MACE-MPA-0 (machine-learned potential) run on Al3PN2(110) (#36), film thickness 15.1 Å finished: surface energy = 1.20 J/m²